Calculated properties

Within rev-vdW-DF2, SnS2 (P-3m1, No. 164) (1T polytype, in tension along [2-1-10], other stresses relaxed) (remark: past the first instability in r2SCAN+rVV10) is found to have a true tensile stress at 32.5% strain of 10.5 GPa and a true tensile stress at 35% strain of 9.07 GPa.
Within r²SCAN, a Ga atom (bonded to 4 O; 3.95 Å from the defect) at interstitial H (charge -1; as a hydroxyl; nearest metals Ga at 2.4 Å, Ga at 2.4 Å, Ga at 2.5 Å, Ga at 3.0 Å and Ga at 3.2 Å) in a-Ga2O3 (remark: such values missed their lab check; a learned potential made the glass; metals trap two of the electrons) is found to have a ⁷¹Ga quadrupole coupling constant (C_Q) of 20.5 MHz and a ηQ of 0.39.
the aqueous conversion of [GeF2(H2O)] (trigonal pyramidal, singlet) to [GeF2(H2O)2] (seesaw, singlet) (balanced by liquid water) was studied in PBE0-D3(BJ)/SMD//B3LYP-D4 with no outer waters (remark: not checked against measurements), where its ΔG° at 25 °C equals 14.6 kJ mol⁻¹.
An O atom (bonded to 1 In, 1 Ga and 1 Zn; 3.58 Å from the defect) at an O vacancy holding one H (charge +1; as H on metal; the missing O was bonded to 2 In, 1 Ga and 1 Zn; nearest metals Ga at 1.9 Å, In at 2.3 Å, Zn at 2.5 Å, In at 2.7 Å and In at 3.9 Å) in In-Ga-Zn oxide (amorphous, 4:1:1 metal atomic ratio) was studied in HSE06 on r2SCAN geometries (remark: such values missed their lab check; a learned potential made the glass), where its ¹⁷O quadrupolar coupling constant C_Q equals 5.04 MHz.
Within harmonic transition-state theory on optB88-vdW//rev-vdW-DF2, the reaction Ru(CH3)Cp(CO)2* → Ru(CH3)(CO)2* + (Cp)* on Ru(0001) precovered with 7.5 CO per nm² (1.59 nm² cell) (remark: the same calculation in rev-vdW-DF2 missed its lab check on clean surfaces' barriers; the barrier may be too high, as the path starts above the reactants' lowest state; the path may rise further; only an estimate, as no saddle converged; may be too fast, as any rise to the separated fragments isn't counted) is found to have a log10 k_fwd (s⁻¹) at 200 °C of 0.1, a log10 k_fwd (s⁻¹) at 300 °C of 2.4, a log10 k_fwd (s⁻¹) at 400 °C of 4.0 and a log10 of the probability of reaction per impinging gas molecule at 300 °C, provided the layer does not block it of 0.0.
an extra Ag atom in hydrogenated amorphous silicon nitride (SiN:H) with 20% H (charge 0, mean over cells' lowest sites) was studied in DD-PBE0 on r2SCAN geometries (remark: not checked against measurements; the glass is a bond-switching model; the glass settled further in some cells), where its solution energy relative to a free Ag atom equals -0.15 eV.
tetragonal (P42/nmc) ZrO2 with Ba on 6.25% of the cation sites and compensating vacancies on 3.12% of the O sites (clamped to the polar phase's (111) plane at 0% biaxial strain, in its own lowest orientation, one quasi-random Zr30Ba2O62 cell) was studied in DFT-LDA (remark: the same calculation in r2SCAN+rVV10 missed its lab check; the tetragonal cell is distorted, and is tetragonal only on average), where its ΔE relative to the polar Pca2_1 film equals -28.8 meV per formula unit.
Within HSE, Rh at an interstitial site (Rh_i) in GaN (charge 0, spin 1/2, about C1 symmetry, nucleus: Ga with 4 N at 1.91 to 1.95 Å, 4.16 Å from the atom with the most spin) is found to have a ⁶⁹Ga nuclear quadrupole coupling eQV_zz/h of -4.11 MHz, a quadrupolar asymmetry parameter ηQ of 0.46, a site spin magnetisation (Voronoi-cell integration) of 0.009 electrons, an atomic s spin population ρs (PAW sphere) of 0.004 electrons, a spin-up minus spin-down p occupation in the atom's PAW sphere of 0.006 electrons and an integrated d spin density inside the atomic PAW sphere of 0.002 electrons.
Cr at the Hf position (CrHf) in ordered Hf0.5Zr0.5O2 (Pc, No. 7) (net spin 2 μB at charge 0 and 3 μB at charge -1) was studied in DD-r2SCAN (remark: the host also self-traps holes; such values missed their lab check), where its vertical emission energy for radiative hole capture at charge state -1 equals 0.63 eV and its vertical optical transition energy for hole ionization at q = 0 equals 3.20 eV.
the reaction Sc(Me-amd)3* → Sc(Me-amd)2* + Me-amd* on Al/Sc-terminated Al3Sc(111) precovered with 3.4 C2H5 per nm² (2.03 nm² cell, Me-amd: N,N'-dimethylacetamidinate) was studied in optB88-vdW//rev-vdW-DF2 (remark: the same calculation in rev-vdW-DF2 missed its lab check on clean surfaces' barriers; the saddle has no imaginary mode on a rigid slab), where its activation energy from the adsorbed reactant equals 0.54 eV, its ETS relative to the gas-phase reactant equals -1.31 eV and its coverage-induced shift of the transition-state energy from its clean-surface value, both relative to the gas phase equals 1.30 eV.
Within DD-r2SCAN, Ca on Y's site next to a vacancy of O in cubic Y2O3 (Ia-3) (in its lowest form at each charge) (remark: not checked against measurements) is found to have a charge-state +1 relaxation volume, Fermi level pinned to the valence band edge of 3.5 Å3, a relaxation volume for q = +1, EF at the CBM of 8.1 Å3, a lower bound over defect orientations of the formation energy change per unit tensile biaxial strain in the (001) plane, charge +1, Fermi level at VBM of -50 meV/%, a (dE_f/dε_∥)_max over orientations, (001) biaxial strain, tension positive, q = +1, EF = E_VBM of -17 meV/%, a strain derivative of the defect formation energy for uniaxial stress along [110] (tensile strain positive), charge state +1, EF at the VBM, minimum over defect orientations of -29 meV/% and a strain coefficient of the formation energy (tension positive) for uniaxial loading along [110] with free lateral relaxation, most positive over orientations, charge +1, Fermi level at EV of 1 meV/%.
Within r²SCAN, an O atom (bonded to 3 In and 1 Ga; 2.41 Å from the defect) at an O vacancy holding two H (charge 0; as two H on metals; the missing O was bonded to 1 In and 2 Ga; nearest metals Ga at 2.0 Å, Ga at 2.1 Å, In at 2.4 Å, In at 2.9 Å and Ga at 3.6 Å) in amorphous In-Ga oxide (In:Ga = 2:1) (remark: such values missed their lab check; a learned potential made the glass) is found to have a ¹⁷O quadrupolar coupling constant C_Q of -2.43 MHz and a ηQ of 0.72.